DFT results

formula, symmetry, functional, remark, ΔH_f [eV per atom], experiment
tetragonal Ta₂Pt, No. 139, r2SCAN, -, -0.46, -
orthorhombic LaLuNi₂Sn, No. 65, HSE06, doubtful: it includes the strain energy of another functional's geometry, -0.59, -
orthorhombic Ta₂O₅, No. 55, r2SCAN, -, -3.00, Ta2O5 (phase not stated): formation enthalpy -2050 kJ/mol (293 K)
Sr2NiH5, I4mm, PBEsol, -, -0.51, -
Hf4ZnGa, P4/mcc, r2SCAN+SOC, doubtful: it includes the strain energy of another functional's geometry, -0.30, -
rhombohedral Ta₆TiC₇, No. 166, MACE-MPA-0 (machine-learned potential), -, -0.69, -
orthorhombic Cd₅Sn₃S₈, No. 25, PBEsol, -, -0.51, -
ZrMn6AlIn4Sn, P-6m2, PBEsol, -, 0.02, -